Calculated properties

Calculations on NaMnF₅ (P2₁, monoclinic) with HSE06 yield a narrowing of the HSE06 gap on aligning the spins of 0.43 eV and a HSE06 gap with parallel spins of 4.60 eV.
With HSE06, we obtain for LiFeF₃ (Cc, monoclinic) a narrowing of the HSE06 gap on aligning the spins of 0.26 eV and a HSE06 gap with parallel spins of 3.89 eV.
Calculations on MgNiO₂ (R3̄m, rhombohedral) with HSE06 yield a narrowing of the HSE06 gap on aligning the spins of 0.29 eV and a HSE06 gap with parallel spins of 4.84 eV.
With HSE06, we obtain for SmTbMn2O6 (Pmn21) (remark: 4f levels left out) a narrowing of the HSE06 gap on aligning the spins of 0.85 eV and a HSE06 gap with parallel spins of 1.75 eV.
With HSE06, we obtain for MgMnF₄ (P2₁/c, monoclinic) a narrowing of the HSE06 gap on aligning the spins of 0.81 eV and a HSE06 gap with parallel spins of 4.75 eV.
With HSE06, we obtain for InCrO₃ (R3c, rhombohedral) a narrowing of the HSE06 gap on aligning the spins of 0.14 eV and a HSE06 gap with parallel spins of 3.46 eV.
With HSE06, we obtain for NaCrF₄ (P2₁/c, monoclinic) a narrowing of the HSE06 gap on aligning the spins of 0.53 eV and a HSE06 gap with parallel spins of 4.54 eV.
With HSE06, we obtain for FeF4 (Cmce) a narrowing of the HSE06 gap on aligning the spins of 1.16 eV and a HSE06 gap with parallel spins of 1.94 eV.
Calculations on MnScO₄ (I4₁/amd, tetragonal) with HSE06 yield a narrowing of the HSE06 gap on aligning the spins of 0.70 eV and a HSE06 gap with parallel spins of 2.11 eV.